When the In1 Nb1 O4(010) surface (P2/c) (film 5.8 angstroms in thickness) is calculated with HSE06, the ionization energy is 8.2 eV.